## Cs2US3 (space group C2/m)
r2SCAN+rVV10 results
E above hull: 0.0 meV/atom
cohesive energy of the solid: 4.48 eV per atom
density: 5.11 g/cm^3
formation energy with SOC: -1.676 eV per atom

## NpCaCsBr₆ (space group P3̄1c, No. 163)
r2SCAN+rVV10 results
magnetic moment: 0.44 μ_B/atom